DFT results

- free-standing (110) slab of polar orthorhombic (Pca21) ZrO2 with 7 cation layers, polar axis ∥ c, adsorbate-free: r2SCAN+rVV10 (remark: not checked against measurements) longitudinal surface stress along the 5.08 Å edge of the surface cell (negative if compressive) -1.70 N/m, in-plane surface stress normal to the 5.08 Å lattice vector (positive = tensile) 3.36 N/m, shear surface stress abs(f12) (axis 1 along the 5.08 Å lattice vector) 0.75 N/m